compound, symmetry, functional, result
MnHF, Pmn2_1, r2SCAN meta-GGA, maximum altermagnetic splitting ΔE_max 0.53 eV; average AM spin splitting 0.129 eV; energy of the lowest non-altermagnetic order relative to the lowest altermagnetic order 4.9 meV per magnetic atom
manganese vanadium oxide (Mn2VO5), C2/c, r2SCAN+U, maximum altermagnetic splitting ΔE_max 0.27 eV; average AM spin splitting 0.080 eV; energy of the lowest non-altermagnetic order relative to the lowest altermagnetic order 5.0 meV per magnetic atom
vanadium oxide (V3O4), I4_1/amd, r2SCAN+U, maximum altermagnetic splitting ΔE_max 0.15 eV; average AM spin splitting 0.033 eV; energy of the lowest non-altermagnetic order relative to the lowest altermagnetic order 2.5 meV per magnetic atom
Mn3F7, Cc, r2SCAN+U, maximum altermagnetic splitting ΔE_max 0.19 eV; average AM spin splitting 0.036 eV; energy of the lowest non-altermagnetic order relative to the lowest altermagnetic order 7.5 meV per magnetic atom
NaMn2SbTe, I4_1md, r2SCAN meta-GGA, maximum altermagnetic splitting ΔE_max 0.58 eV; average AM spin splitting 0.225 eV; energy of the lowest non-altermagnetic order relative to the lowest altermagnetic order 0.9 meV per magnetic atom
barium nickel oxide (BaNiO2), I-42d, r2SCAN+U, maximum altermagnetic splitting ΔE_max 0.20 eV; average AM spin splitting 0.052 eV; energy of the lowest non-altermagnetic order relative to the lowest altermagnetic order 0.5 meV per magnetic atom
NaFe2OF5, Imm2, r2SCAN+U, maximum altermagnetic splitting ΔE_max 0.44 eV; energy of the lowest non-altermagnetic order relative to the lowest altermagnetic order 36.8 meV per magnetic atom
R-phase bismuth iron oxide, -, r2SCAN+U, maximum altermagnetic splitting ΔE_max 0.30 eV; average AM spin splitting 0.052 eV; energy of the lowest non-altermagnetic order relative to the lowest altermagnetic order 58.6 meV per magnetic atom
nickel rhodium vanadium oxide (NiRhVO5), C2/c, r2SCAN+U, maximum altermagnetic splitting ΔE_max 0.29 eV; average AM spin splitting 0.050 eV; energy of the lowest non-altermagnetic order relative to the lowest altermagnetic order 1.2 meV per magnetic atom